First-principles data

crystal; case; method; remark; result
clean (110) surface of molybdenum; "reaction ZnEt2 → ZnEt* + Et* (ZnEt2 = diethylzinc) at a full inhibitor layer of butanethiol (bound by BuSH → C4H9S* + ½ H2; 5.9 per nm²), cell footprint 1.54 nm², gas pressure set to 10 Pa"; transition-state theory on optB88-vdW//r2SCAN+rVV10; "not checked against measurements; from a constrained structure, not a true saddle; the inhibitors move aside, over an unknown barrier; the product can fall back, so it assumes a further step that takes 1 s; the top may be a constrained point on the way into the layer; with estimated vibrations"; "common logarithm of the net per-site reaction rate in s⁻¹ at 150 °C, competition from other reactions ignored -22.5; common logarithm of the net per-site reaction rate in s⁻¹ at 250 °C, competition from other reactions ignored -20.8; common logarithm of the net per-site reaction rate in s⁻¹ at 350 °C, competition from other reactions ignored -19.6"
clean (110) surface of tungsten; "reaction [C6H6N]* + Hf(MeCp)2Me2 → Me* + [C6H6N]Hf(MeCp)2Me* (Hf(MeCp)2Me2 = dimethylbis(methylcyclopentadienyl)hafnium) at a full inhibitor layer of aniline (bound by aniline → C6H6N* + ½ H2; 2.7 per nm²), cell footprint 1.48 nm², gas pressure set to 10 Pa"; transition-state theory on optB88-vdW//r2SCAN+rVV10; "not checked against measurements; the product can fall back, so it assumes a further step that takes 1 s; with estimated vibrations"; "common logarithm of the net per-site reaction rate in s⁻¹ at 150 °C, competition from other reactions ignored -2.8; common logarithm of the net per-site reaction rate in s⁻¹ at 250 °C, competition from other reactions ignored -4.8; common logarithm of the net per-site reaction rate in s⁻¹ at 350 °C, competition from other reactions ignored -6.6"
a-SiO2 (4.1 OH/nm²); "reaction O-H* + Ru(tmm)(CO)3 → O-Ru(CO)3(tmm·H)* (Ru(tmm)(CO)3 = tricarbonyl(trimethylenemethane)ruthenium) at a full inhibitor layer of benzoic acid (bound by PhCOOH + OH* → C7H5O2* + H2O; 3.4 per nm²), less one molecule per cell,, cell footprint 1.45 nm², gas pressure set to 10 Pa"; transition-state theory on rev-vdW-DF2//r2SCAN+rVV10; "not checked against measurements; one patch of a glass that a learned potential made; the product can fall back, so it assumes a further step that takes 1 s; the slab has a lower form; with estimated vibrations"; "common logarithm of the net per-site reaction rate in s⁻¹ at 150 °C, competition from other reactions ignored -25.0; common logarithm of the net per-site reaction rate in s⁻¹ at 250 °C, competition from other reactions ignored -23.0; common logarithm of the net per-site reaction rate in s⁻¹ at 350 °C, competition from other reactions ignored -21.6"
O-covered TiN(111) (1 ML O in the sites the next N layer would occupy), 1/3 of the O carrying H; reaction CoCp(CO)2 → Co(C5H5)(CO)* + CO (CoCp(CO)2 = dicarbonyl(cyclopentadienyl)cobalt), cell footprint 0.93 nm², gas pressure set to 10 Pa; transition-state theory on r2SCAN+rVV10; "this method missed its lab check on sticking probabilities; a lower path may exist; a structure isn't fully relaxed; with estimated vibrations"; "common logarithm of the net per-site reaction rate in s⁻¹ at 150 °C, competition from other reactions ignored -12.8; common logarithm of the net per-site reaction rate in s⁻¹ at 250 °C, competition from other reactions ignored -10.5; common logarithm of the net per-site reaction rate in s⁻¹ at 350 °C, competition from other reactions ignored -8.9; common logarithm of the net per-site reaction rate in s⁻¹ at 450 °C, competition from other reactions ignored -7.7"